{"compound": "cubic Mg11Ir2", "space_group": "No. 217", "method": "r2SCAN meta-GGA", "bulk modulus [GPa]": 63}